| Formula | Case | Theory | Remark | Quadrupole interaction constant C_Q of the ⁷¹Ga nucleus [MHz] |
|---|---|---|---|---|
| amorphous In-Ga-Zn oxide (In:Ga:Zn = 1:4:1) | Ga atom (bonded to 5 O; 3.23 Å from the defect) at interstitial H (charge +1; as a hydroxyl; nearest metals Zn at 2.4 Å, In at 2.7 Å, In at 2.8 Å, Zn at 2.9 Å and Ga at 3.2 Å) | HSE06 on r2SCAN geometries | such values missed their lab check; a learned potential made the glass | 11.4 |
| In-Ga-O in the amorphous phase (In:Ga at. ratio 1:5) | Ga atom (bonded to 5 O; to 4 O without the defect; 3.80 Å from the defect) at an O vacancy (charge +2; the missing O was bonded to 3 Ga; nearest metals Ga at 2.1 Å, Ga at 2.3 Å, Ga at 2.7 Å, Ga at 2.7 Å and Ga at 3.8 Å) | HSE06 on r2SCAN geometries | such values missed their lab check; a learned potential made the glass | 13.8 |